Simulation summary

r²SCAN predicts that hexagonal YMg$_{3}$Ga$_{2}$ (space group P6/mmm) has a formation energy from the elements of -0.22 eV per atom.

r²SCAN+U predicts that NaMn3(CO3)4 (space group P-1) has a formation energy from the elements of -1.83 eV per atom.

r²SCAN+rVV10 gives V7Ge (space group Pm-3) a formation energy from the elements of -0.22 eV per atom.

r²SCAN+rVV10 predicts that Ca3TeSe2 (space group Immm) has a formation energy from the elements of -2.17 eV per atom.

r²SCAN+rVV10 predicts that simple cubic P has a formation energy from the elements of 0.11 eV per atom. As measured, P (red) has a formation enthalpy of -17.6 kJ/mol (298.15 K).

HSE06+D3 predicts that orthorhombic Rb$_{2}$SnO$_{2}$ (space group P2$_{1}$2$_{1}$2$_{1}$) has a formation energy from the elements of -1.48 eV per atom.

r²SCAN predicts that cubic HfV$_{2}$O$_{7}$ (space group Pa-3) has a formation energy from the elements of -2.92 eV per atom.

r²SCAN+rVV10 predicts that cubic BiRhS (space group P2$_{1}$3) has a formation energy from the elements of -0.52 eV per atom.

r²SCAN+U gives monoclinic MnSiO$_{3}$ (space group C2/c) a formation energy from the elements of -2.71 eV per atom. In the lab, MnSiO3 (rhodonite, P-1) shows a formation enthalpy of -1320.9 kJ/mol (298.15 K).

r²SCAN predicts that monoclinic Mg$_{4}$VO$_{5}$ (space group C2/m) has a formation energy from the elements of -2.82 eV per atom.

r²SCAN+rVV10 predicts that monoclinic NbSb$_{2}$AsO$_{8}$ (space group Pc) (spin polarization neglected) has a formation energy from the elements of -1.85 eV per atom.

r²SCAN predicts that V$_{2}$CAs MAX phase has a formation energy from the elements of -0.62 eV per atom.